First-principles data

TaReSi₄ [#12], (100)-oriented surface, film thickness 4.0 Å by GGA-PBE => density of states within about 0.2 eV of the Fermi level 0.980 states/eV per atom